{"compound": "KNbO₅Ti", "space_group": "Pnma, #62", "method": "r2SCAN+rVV10", "ΔEf [eV per atom]": -3.02}
{"compound": "Sc2SnO5", "space_group": "Amm2", "method": "r2SCAN", "ΔEf [eV per atom]": -3.06}
{"compound": "Cu2InGaS4", "space_group": "I-4", "method": "r2SCAN", "ΔEf [eV per atom]": -0.68}
{"compound": "BiNd₂Sb", "space_group": "R3̄m, #166", "method": "r2SCAN+rVV10", "ΔEf [eV per atom]": -1.33}
{"compound": "AgNdTe₂", "space_group": "P4̄2₁m, #113", "method": "r2SCANh", "ΔEf [eV per atom]": -1.18}
{"compound": "Ge₃Pb", "space_group": "P4̄m2, #115", "method": "r2SCAN+rVV10", "ΔEf [eV per atom]": 0.19}
{"compound": "Cs₂Ti₄O₉ (cesium tetratitanate)", "space_group": "C2/m, #12", "method": "r2SCAN", "ΔEf [eV per atom]": -3.10}
{"compound": "Y3In2Ga3O12", "space_group": "Ia-3d", "method": "HSE06", "ΔEf [eV per atom]": -2.58}
{"compound": "Hg₂P₄PbSi", "space_group": "I4̄, #82", "method": "HSE06", "ΔEf [eV per atom]": 0.02}
{"compound": "N₆Sc₅Zr", "space_group": "C2/m, #12", "method": "r2SCAN", "ΔEf [eV per atom]": -2.18}
{"compound": "Li3Ba2NbN4", "space_group": "C2/c", "method": "r2SCAN", "ΔEf [eV per atom]": -0.99}
{"compound": "Sr3Ga4O9", "space_group": "P-1", "method": "r2SCAN+rVV10", "ΔEf [eV per atom]": -2.59}
{"compound": "La₂S₂Te", "space_group": "P3̄m1, #164", "method": "r2SCAN", "ΔEf [eV per atom]": -2.35}
{"compound": "Ca₂O₃Zn", "space_group": "Cmc2₁, #36", "method": "r2SCAN", "ΔEf [eV per atom]": -2.59}
{"compound": "sulvanite-type copper niobium sulfide", "method": "HSE06", "ΔEf [eV per atom]": -0.74}
{"compound": "Heusler MnNi₂Sb", "method": "r2SCAN", "ΔEf [eV per atom]": -0.19}
{"compound": "spinel MgSc₂Te₄", "method": "r2SCAN+rVV10", "ΔEf [eV per atom]": -1.32}
{"compound": "GePd₂Sm", "space_group": "Pnma, #62", "method": "r2SCAN", "ΔEf [eV per atom]": -0.93}
{"compound": "La7Rh5", "space_group": "C2/m", "method": "r2SCAN", "ΔEf [eV per atom]": -0.69}
{"compound": "MgCdSi2As4", "space_group": "I-4", "method": "r2SCAN", "ΔEf [eV per atom]": -0.31}
{"compound": "AgCuGaInTe₄", "space_group": "I4̄, #82", "method": "r2SCANh", "ΔEf [eV per atom]": -0.41}
{"compound": "NbTa₃W", "space_group": "I4mm, #107", "method": "r2SCAN", "ΔEf [eV per atom]": -0.04}
{"compound": "INZn₂", "space_group": "Pnma, #62", "method": "r2SCAN", "ΔEf [eV per atom]": -0.34}
{"compound": "Ca₆O₈Sn", "space_group": "Fm3̄m, #225", "method": "r2SCAN", "ΔEf [eV per atom]": -2.99}
{"compound": "As₂O₁₂W₃", "space_group": "P2₁/c, #14", "method": "HSE06", "ΔEf [eV per atom]": -1.73}
{"compound": "BiF₂₀Sb₃", "space_group": "C2, #5", "method": "r2SCAN+D4", "ΔEf [eV per atom]": -2.31}
{"compound": "O₇Sn₂Sr₃", "space_group": "Cmcm, #63", "method": "r2SCAN", "ΔEf [eV per atom]": -2.58}
{"compound": "CrNi₂Se₄", "space_group": "C2/m, #12", "method": "r2SCAN", "ΔEf [eV per atom]": -0.48}
{"compound": "HfTaN2", "space_group": "Pbcm", "method": "r2SCAN", "ΔEf [eV per atom]": -1.54}
{"compound": "H₂Li₃O₁₆P₄V₂", "space_group": "P1, #1", "method": "r2SCAN+U", "ΔEf [eV per atom]": -2.40}
{"compound": "O₁₁SrZr₅", "space_group": "P2₁/c, #14", "method": "r2SCANh", "ΔEf [eV per atom]": -3.63}
{"compound": "Cu₉Mg₂Sr", "space_group": "P6₃/mmc, #194", "method": "r2SCAN", "ΔEf [eV per atom]": -0.08}